Computed values

[r2SCAN+SOC] ordered In0.625Ga0.375Bi [C2/m]: volume per atom = 29.6 Å^3/atom
[r²SCAN] PbTi3O7 [P21/m]: volume per atom = 12.2 Å^3/atom